We ran DFT (r2SCAN) on TiSiC2 [R3m] (R3m-ordered, unlike-pair fraction 38%) and found that its total energy with respect to the R3m configuration with 25% unlike-atom pairs is 22.34 meV atom⁻¹.